C at the Σ7 (111) twist grain boundary in fcc Cu, interstitial, 2.58 solute atoms per nm² | LAK + Landauer transport (remark: the same calculation in r2SCAN missed its lab check on pure metals' clean boundaries; the solute changed the boundary's structure; may not be converged) | specific resistance added to the clean boundary's: 0.303 fΩ m² | specific resistance: 0.408 fΩ m² | mean electron reflection probability: 31.3 % | Landauer conductance per area: 0.7660 ×10¹⁵ S/m²
Mn at the (10-11)[1-210] symmetric tilt boundary in hexagonal close-packed Ru, substitutional solute on the Ru site, 1.52 atoms nm⁻² | r2SCAN + Landauer transport (remark: this method missed its lab check on pure metals' clean boundaries; the functionals differ widely on the added resistance; what a magnetic solute adds depends strongly on the functional; the functionals differ on the solute's moment; may not be converged) | specific resistance added to the clean boundary's: 0.085 fΩ m² | specific resistance: 0.369 fΩ m² | mean electron reflection probability: 37.5 % | Landauer conductance per area: 1.016 ×10¹⁵ S/m²
asymmetric Σ23 high-angle grain boundary of bcc Mo, (5 -14 3)/(-5 -13 6), 40.5°, hosting an C interstitial, rank 78 among 82 sites, lowest MLIP energy first, solute density 0.66 nm⁻² | r2SCAN + Landauer transport (remark: this method missed its lab check on pure metals' clean boundaries) | specific resistance added to the clean boundary's: 0.096 fΩ m² | specific resistance: 1.02 fΩ m² | mean electron reflection probability (incident from the (5 -14 3) grain): 55.8 % | mean electron reflection probability (incident from the (-5 -13 6) grain): 55.2 % | Landauer conductance per area: 0.5420 ×10¹⁵ S/m²